First-principles data

Within r²SCAN, the (12-31) surface of Sr3Ga2SnGe3O14 (P321) (remark: may be polar) is found to have a surface formation energy of 1.30 J m-2.
Within r²SCAN, the (120) surface of NaNbO3 (Pnma) is found to have a surface formation energy of 0.99 J m-2.
Within HSE06+D3, ScGaAl2S6 (R3m) is found to have a theoretical energy band gap of 2.46 eV.
ScBO3 (Pnma) was studied in a search for hops corrected in HSE06 (with a learned potential, which alone relaxed some or all structures), where its HSE06 diffusion barrier for interstitial copper along the most favourable path equals 1.20 eV.